Calculated properties

MACE-MPA-0 (machine-learned potential) gives cubic K7 Li1 O4 in P-43m, no. 215 (remark: doubtful: the cell and its end members may not have kept one structure) an energy of mixing from Li2O and K2O in the Fm-3m structure of 109.3 meV/atom.